First-principles data

- Fe2Ni3Al3 (space group Amm2): hybrid DFT (HSE06) (remark: doubtful: it includes the strain energy of another functional's geometry) mixing enthalpy with respect to Cmmm Fe₅Al₃ and Cmmm Ni₅Al₃ -132.8 meV atom⁻¹